A hydrogen–titanium defect pair (H_i–Ti_Si) in 4H-silicon carbide (4H host, defect of charge -1 at the Si site having 4 C atoms between 1.88 and 1.89 Å away) was studied in r2SCAN (remark: such values missed their lab check), where its initial-state C 1s core-level binding-energy shift relative to the perfect crystal, averaged over 3 atoms 2.0 Å from the defect center equals -0.88 eV, its C 1s initial-state CLS (binding-energy scale, perfect-crystal reference) of one atom at a distance of 2.8 Å from the defect centre equals -0.48 eV, its initial-state C 1s core-level binding-energy shift relative to the perfect crystal, averaged over 2 atoms 2.9 Å from the defect center equals -0.48 eV, its C 1s initial-state CLS (binding-energy scale, perfect-crystal reference) of one atom at a distance of 3.0 Å from the defect centre equals -0.93 eV, its C 1s initial-state CLS (binding-energy scale, perfect-crystal reference) of one atom at a distance of 3.5 Å from the defect centre equals -0.17 eV and its initial-state C 1s core-level binding-energy shift relative to the perfect crystal, averaged over 2 atoms 4.2 Å from the defect center equals -0.48 eV.